Compound; Symmetry; System; Method; Remark; Result
Ga4PAs2Sb; Pm, No. 6; Se_As (site 1 of 2), 1 out of 8; optB88-vdW; doubtful: it includes the strain energy of another functional's geometry; substitution energy -0.15 eV
Y3GeTe2; C2/m, No. 12; I_Te (site 1 of 3), 1 out of 12; PBEsol; -; substitution energy 0.85 eV
ScNi6P4; P-6m2; neutral C interstitial, 33-atom cell, from the pure elements; HSE06; doubtful: it includes the strain energy of another functional's geometry; formation energy 2.28 eV
Hf3ZrNb2V2N8; P1, No. 1; -; PBEsol; -; volume 10.7 Å³ per atom
Sr4SeTe3; Cmmm, No. 65; -; LAK; -; volume 37.1 Å³ per atom
Co2NiAl4; R3m, No. 160; (11-20) surface plane, thickness t = 5.4 Å; r2SCAN; -; magnetic moment 0.43 μB per atom
Pt5Al; P4/mmm, No. 123; (110) surface plane, thickness t = 9.8 Å; WC; doubtful: it includes the strain energy of another functional's geometry; surface energy 2.01 J/m²
W3Mo2Ge2Si8; C2/m, No. 12; -; r2SCAN; -; density of states within about 0.4 eV of the Fermi level 0.111 states/eV per atom
Mg5ZnIn2; C2/m, No. 12; -; SCAN+rVV10; -; density of states within about 0.4 eV of the Fermi level 0.363 states/eV per atom
Nb14WRh; Cmmm; neutral W-on-Nb antisite (site 3 of 6), 32-atom cell; r2SCAN; -; density of states within about 0.4 eV of the Fermi level 0.998 states/eV per atom
Cr4GeC2As; P-6m2; -; OFR2; doubtful: it includes the strain energy of another functional's geometry; formation energy -0.08 eV per atom
HfRu2Si2; I4/mmm; -; PBEsol; -; formation energy -0.76 eV per atom
AgCu3; P4/mmm, No. 123; (110) surface plane, thickness t = 9.5 Å; PBEsol; -; density of states within about 0.2 eV of the Fermi level 0.262 states/eV per atom
HgSb2; P-3m1; Bi substituting for Sb, 16.7% Bi; HSE06; -; density of states within about 0.4 eV of the Fermi level 0.297 states/eV per atom
TiSn3S2Se6; P3m1; neutral Ti-on-Sn antisite (site 2 of 3), 36-atom cell; HSE06+D3(BJ); -; "calculated widest gap near the Fermi level 0.384 eV; calculated gap between filled and empty levels 0.384 eV; net spin moment of the cell 0.000 μB; largest spin moment on one atom 0.004 μB"
InBiS; C2/m, No. 12; 2D sheet, 5L; HSE06+D3; -; "mean distance to the nearest neighbour 2.659 Å; height between the outermost atoms 25.72 Å; mean spacing of the layers 5.659 Å"
InRhF6; C2/m; sheet, 2 layers; rVV10; -; electron effective mass 1.62 electron masses
Zr3PtRhPdAlIn2; Pm, No. 6; -; r2SCAN; -; elastic Debye temperature 339.8 K
Sr4RhAg; C2/c, No. 15; (010) surface plane, thickness t = 14.4 Å; PBEsol; -; surface energy 0.41 J/m²
HfNiGe; F-43m, No. 216; -; r2SCAN; -; hole mass (harmonic mean over directions) 0.480 m_e
Li2NiIn; F-43m, No. 216; Co_Ni, Co doping level: 25%; TPSS; -; "density of states within about 0.4 eV of the Fermi level 0.537 states/eV per atom; spin polarisation near the Fermi level -10.62 %; net spin moment of the cell 0.815 μB; largest spin moment on one atom 1.211 μB"
SiAs; -; 2D sheet; WC; -; ionization energy 5.49 eV
AgSn5; Cmmm, No. 65; (100) surface plane, thickness t = 5.0 Å; PBEsol; -; surface energy 0.34 J/m²
K2InBiBr6; R3, No. 146; -; evGW0@PBEsol; -; "calculated widest gap near the Fermi level 3.216 eV; calculated gap between filled and empty levels 3.216 eV"
Fe12B5Si; Immm, No. 71; B_Fe^0 (14-fold site), supercell of 36 atoms; r²SCAN+rVV10; doubtful: the cells may differ in a second way, such as a distortion that only some of them made, so their differences needn't come from the stated change; "density of states within about 0.4 eV of the Fermi level 0.520 states/eV per atom; spin polarisation near the Fermi level -32.21 %; net spin moment of the cell 52.48 μB; largest spin moment on one atom 2.706 μB"
Hf2Ge; I4/mcm; Ba substituting for Hf, 1 in 16; HSE06; doubtful: it includes the strain energy of another functional's geometry; substitution energy 4.51 eV
EuB6; Pm-3m, No. 221; Vac_Eu^0, supercell of 28 atoms; PBEsol; -; "mean outward shift of the defect site's first shell of neighbours -0.009 Å; largest shift of a host atom 0.009 Å"
CrPd6Ga; P4/mmm; -; PBEsol+DMFT; -; "largest lasting moment of a d shell in the paramagnet 4.011 μB; largest instantaneous moment of a d shell 4.157 μB"
SnGeCSi5; P222, No. 16; -; PET-OMAD-S (machine-learned potential); -; formation energy 0.25 eV per atom
BaPd2Al5; Immm; (010) surface, 7.3 Å film; BEEF-vdW; doubtful: it includes the strain energy of another functional's geometry; surface energy 1.11 J/m²
AgHg2AlS4; I-42m; (100) surface, 11.5 Å film; PET-OMat-S (machine-learned potential); -; surface energy 0.27 J/m²
Sc6AgTe2; P-62m; (10-10) surface, 6.7 Å film; r2SCAN; -; surface energy 0.95 J/m²